Computed values

r2SCAN ΔSCF run on W(110)/a-SiO2/W(110) stack with 1.8 extra O atoms per nm², W atom (bonded to 1 O at 2.16 Å and 8 W at 2.63 to 3.20 Å; 3.2 Å from the defect's centre; in the electrode's outer plane) at a W vacancy (in the electrode's outer plane) in a stack (remark: atoms' shifts narrowly missed their lab check; one small model of the interface; the stack has a lower, rebuilt form) finished: W 4f chemical shift relative to the same atom in the absence of the defect = -0.16 eV
r2SCAN ΔSCF run on monoclinic hafnium dioxide [P2_1/c], S_O-W_Hf associate, charge +2, on the O site with 3 Hf at 2.04 to 2.14 Å, atom: W with 6 O at 1.87 to 2.17 Å and 1 S at 2.28 Å, part of the defect (remark: such values missed their lab check, which had only other elements) finished: ΔE_B(W 4f) relative to W_Hf (q = +2) = -0.57 eV, initial-state W 4f binding-energy shift with respect to the W_Hf defect with charge +2 = -0.40 eV, core-hole screening contribution to the W 4f binding-energy shift with respect to substitutional W_Hf with charge +2 = -0.17 eV
r2SCAN ΔSCF on HSE06+D3(BJ) geometries run on 1L WSe2 covered by amorphous HfO2, W atom (bonded to 1 H at 2.05 Å and 5 Se at 2.50 to 2.53 Å; bonded to the added H; 3.1 Å into the monolayer WSe2 from the other interface) at a Se vacancy with added 2 H (charge +2; 1.3 Å into the monolayer WSe2 from the interface) in a stack (remark: atoms' shifts narrowly missed their lab check; one small model of the interface) finished: W 4f core-level shift vs. the average line in pristine monolayer WSe2 = 0.68 eV